Calculated properties

monoclinic ordered W0.5Mo0.5O3 (P2_1/m); r2SCAN+U; bulk modulus 51 GPa
FeSbO4 (I41md); r2SCAN+U; bulk modulus 206 GPa
orthorhombic Sc3SeS2 (Immm); r2SCAN; bulk modulus 99 GPa
CaRh2O4 (Cmcm); PBEsol; bulk modulus 194 GPa
rhombohedral MnFe3NiAl3 (R-3m); r2SCAN; bulk modulus 125 GPa
ZnAlPSe (Pmn21); r2SCAN; bulk modulus 77 GPa
delafossite AgScO2 (R-3m); r2SCAN; bulk modulus 137 GPa
monoclinic tin monoarsenide (C2/m); r2SCAN+rVV10; bulk modulus 34 GPa